Hf2Zr [Immm] / DFT-r2SCAN / net magnetization: 0.00 μB per atom